Calculated properties

Calculations on a Zn atom (bonded to 5 O; to 4 O without the defect; 3.43 Å from the defect) at an O vacancy holding two H (charge +2; as one H on metal and a hydroxyl; the missing O was bonded to 1 In and 2 Ga; nearest metals Ga at 1.9 Å, Ga at 2.1 Å, In at 2.3 Å, Zn at 2.9 Å and Zn at 3.1 Å) in a-InGaZnO4 with DFT (r2SCAN) (remark: not checked against measurements; a learned potential made the glass; includes a lasting rearrangement of the glass; without the cell's charged background, about 0.2 eV higher per unit of positive charge; with the core hole its sign may differ) yield a Zn 1s binding energy shift without final-state effects, relative to the Zn average in the defect-free film of 0.09 eV and an initial-state ΔBE(Zn 1s) vs. the same atom without the defect of -0.28 eV.